DFT results

reaction RuO(cod)* → Ru(cod)* + O* on Ru(0001), cod: 1,5-cyclooctadiene | harmonic transition-state theory on rev-vdW-DF2 (remark: this method missed its lab check on barriers) | log10 of the forward rate constant in s⁻¹ (200 °C): 10.1 | log10 of the forward rate constant in s⁻¹ (300 °C): 10.6 | log10 of the forward rate constant in s⁻¹ (400 °C): 10.9 | log10 of the backward rate constant in s⁻¹ (300 °C, per site at unit coverages): 8.9
CCHCHCC(C)O(ads) → CCHCHC(ads) + CCO(ads) on Ir(111) | harmonic transition-state theory on rev-vdW-DF2 (remark: this method missed its lab check on barriers) | log10 of the forward rate constant in s⁻¹ (200 °C): 7.1 | log10 of the forward rate constant in s⁻¹ (300 °C): 8.2 | log10 of the forward rate constant in s⁻¹ (400 °C): 8.9 | log10 of the backward rate constant in s⁻¹ (300 °C, per site at unit coverages): 2.7
reaction H2* + Br* → HBr* + H* on Si-terminated C49-TiSi2(021) (axes a < c < b) | harmonic transition-state theory on optB88-vdW//rev-vdW-DF2 (remark: the same calculation in rev-vdW-DF2 missed its lab check on barriers) | log10 of the forward rate constant in s⁻¹ (200 °C, per site at unit coverages): -5.3 | log10 of the forward rate constant in s⁻¹ (300 °C, per site at unit coverages): -2.8 | log10 of the forward rate constant in s⁻¹ (400 °C, per site at unit coverages): -1.0 | log10 of the backward rate constant in s⁻¹ (300 °C, per site at unit coverages): 8.6
the reaction MoO2I2* + BH2* → MoO2I* + BH2I* on Mo(110) | harmonic transition-state theory on r2SCAN+rVV10//rev-vdW-DF2 (remark: the same calculation in rev-vdW-DF2 missed its lab check on barriers; no saddle, and the path may rise further; a reactant or product has no intact minimum) | log10 of the forward rate constant in s⁻¹ (200 °C, per site at unit coverages): -5.6 | log10 of the forward rate constant in s⁻¹ (300 °C, per site at unit coverages): -2.4 | log10 of the forward rate constant in s⁻¹ (400 °C, per site at unit coverages): -0.2
reaction CuCl* + Zn* → ZnCl* + Cu* on Cu(111) | harmonic transition-state theory on rev-vdW-DF2 (remark: this method missed its lab check on barriers; the saddle is only one stage's, and another may be higher; a lower minimum lies just before the saddle; DFT didn't follow the whole path) | log10 of the forward rate constant in s⁻¹ (200 °C, per site at unit coverages): 13.0 | log10 of the forward rate constant in s⁻¹ (300 °C, per site at unit coverages): 13.0 | log10 of the forward rate constant in s⁻¹ (400 °C, per site at unit coverages): 12.9
reaction dmap* → CH3N(CH2)CH2CH(CH3)O* + H* on Ni-terminated δ-Ni2Si(100) (axes b < a < c), dmap: 1-dimethylamino-2-propoxide | harmonic transition-state theory on rev-vdW-DF2 (remark: this method missed its lab check on barriers) | log10 of the forward rate constant in s⁻¹ (200 °C): 3.4 | log10 of the forward rate constant in s⁻¹ (300 °C): 5.0 | log10 of the forward rate constant in s⁻¹ (400 °C): 6.2 | log10 of the backward rate constant in s⁻¹ (300 °C, per site at unit coverages): 7.3
reaction of adsorbed NH<sub>3</sub> with adsorbed I to form adsorbed NH<sub>2</sub> and adsorbed HI on the Al-terminated (001) surface of θ-phase CuAl<sub>2</sub> | harmonic transition-state theory on rev-vdW-DF2 (remark: this method missed its lab check on barriers; the barrier may be too low, as DFT didn't follow the whole path; a lower minimum lies just before the saddle) | log10 of the forward rate constant in s⁻¹ (200 °C, per site at unit coverages): -3.2 | log10 of the forward rate constant in s⁻¹ (300 °C, per site at unit coverages): -0.1 | log10 of the forward rate constant in s⁻¹ (400 °C, per site at unit coverages): 2.1
elementary step *HI → *H + *I on the Si-terminated (111) surface of NiSi<sub>2</sub> | harmonic transition-state theory on optB88-vdW//rev-vdW-DF2 (remark: the same calculation in rev-vdW-DF2 missed its lab check on barriers) | log10 of the forward rate constant in s⁻¹ (200 °C): 11.1 | log10 of the forward rate constant in s⁻¹ (300 °C): 11.3 | log10 of the forward rate constant in s⁻¹ (400 °C): 11.5 | log10 of the backward rate constant in s⁻¹ (300 °C, per site at unit coverages): -0.1 | log10 of the reaction probability per collision from the gas (300 °C): -0.7
the reaction SiCl3F* → SiCl3* + F* on Si-terminated CoSi2(111) | harmonic transition-state theory on r2SCAN+rVV10//rev-vdW-DF2 (remark: the same calculation in rev-vdW-DF2 missed its lab check on barriers) | log10 of the forward rate constant in s⁻¹ (200 °C): -1.8 | log10 of the forward rate constant in s⁻¹ (300 °C): 0.6 | log10 of the forward rate constant in s⁻¹ (400 °C): 2.4 | log10 of the backward rate constant in s⁻¹ (300 °C, per site at unit coverages): -4.5 | log10 of the reaction probability per collision from the gas (300 °C): -12.3
surface reaction ScCp2Cl(ads) + AlI<sub>2</sub>(ads) → ScCp2(ads) + AlClI<sub>2</sub>(ads) on Al/Sc-terminated Al<sub>3</sub>Sc(111) | harmonic transition-state theory on optB88-vdW//rev-vdW-DF2 (remark: the same calculation in rev-vdW-DF2 missed its lab check on barriers) | log10 of the forward rate constant in s⁻¹ (200 °C, per site at unit coverages): 9.1 | log10 of the forward rate constant in s⁻¹ (300 °C, per site at unit coverages): 9.7 | log10 of the forward rate constant in s⁻¹ (400 °C, per site at unit coverages): 10.2 | log10 of the backward rate constant in s⁻¹ (300 °C, per site at unit coverages): 10.5
elementary step SiClN(CH<sub>3</sub>)<sub>2</sub>* → SiN(CH<sub>3</sub>)<sub>2</sub>* + Cl* on the Si-terminated (011) surface of MnP-type RhSi (axes b < a < c) | harmonic transition-state theory on r2SCAN+rVV10//rev-vdW-DF2 (remark: the same calculation in rev-vdW-DF2 missed its lab check on barriers; no saddle, as the path falls straight to the products) | log10 of the forward rate constant in s⁻¹ (200 °C): 8.9 | log10 of the forward rate constant in s⁻¹ (300 °C): 9.7 | log10 of the forward rate constant in s⁻¹ (400 °C): 10.3 | log10 of the backward rate constant in s⁻¹ (300 °C, per site at unit coverages): 12.9
elementary step RhCl3* → RhCl2* + Cl* at the Al/Rh-terminated (110) surface of RhAl | harmonic transition-state theory on r2SCAN+rVV10//rev-vdW-DF2 (remark: the same calculation in rev-vdW-DF2 missed its lab check on barriers; it probably has a faster way to split) | log10 of the forward rate constant in s⁻¹ (200 °C): 10.1 | log10 of the forward rate constant in s⁻¹ (300 °C): 10.5 | log10 of the forward rate constant in s⁻¹ (400 °C): 10.8 | log10 of the backward rate constant in s⁻¹ (300 °C, per site at unit coverages): 2.9 | log10 of the reaction probability per collision from the gas (300 °C): 0.0
the reaction cyclo[C(O)CCHCH2CCHCHCH2]* → cyclo[CCCH2CHCHCCH2CH]* + O* on Rh(211) | harmonic transition-state theory on optB88-vdW//rev-vdW-DF2 (remark: the same calculation in rev-vdW-DF2 missed its lab check on barriers) | log10 of the forward rate constant in s⁻¹ (200 °C): 5.0 | log10 of the forward rate constant in s⁻¹ (300 °C): 6.3 | log10 of the forward rate constant in s⁻¹ (400 °C): 7.3 | log10 of the backward rate constant in s⁻¹ (300 °C, per site at unit coverages): 4.9
surface reaction Mo(NH)F<sub>3</sub>(ads) → Mo(HF)NF<sub>2</sub>(ads) on Mo/N-terminated β-Mo<sub>2</sub>N(001) | harmonic transition-state theory on optB88-vdW//rev-vdW-DF2 (remark: the same calculation in rev-vdW-DF2 missed its lab check on barriers) | log10 of the forward rate constant in s⁻¹ (200 °C): -8.6 | log10 of the forward rate constant in s⁻¹ (300 °C): -4.8 | log10 of the forward rate constant in s⁻¹ (400 °C): -2.1 | log10 of the backward rate constant in s⁻¹ (300 °C): 10.2
CH<sub>3</sub>C(O)CCCH<sub>2</sub>_ads → CH<sub>3</sub>CCCCH<sub>2</sub>_ads + O_ads step on the Ru/Si-terminated surface of CsCl-type RuSi(110) | harmonic transition-state theory on optB88-vdW//rev-vdW-DF2 (remark: the same calculation in rev-vdW-DF2 missed its lab check on barriers) | log10 of the forward rate constant in s⁻¹ (200 °C): 2.0 | log10 of the forward rate constant in s⁻¹ (300 °C): 4.0 | log10 of the forward rate constant in s⁻¹ (400 °C): 5.4 | log10 of the backward rate constant in s⁻¹ (300 °C, per site at unit coverages): 7.7
the reaction CH2NC* → CH2* + CN* on Co/Si-terminated CoSi(100) | harmonic transition-state theory on RPBE//rev-vdW-DF2 | log10 of the forward rate constant in s⁻¹ (200 °C): 3.4 | log10 of the forward rate constant in s⁻¹ (300 °C): 5.1 | log10 of the forward rate constant in s⁻¹ (400 °C): 6.4 | log10 of the backward rate constant in s⁻¹ (300 °C, per site at unit coverages): 4.2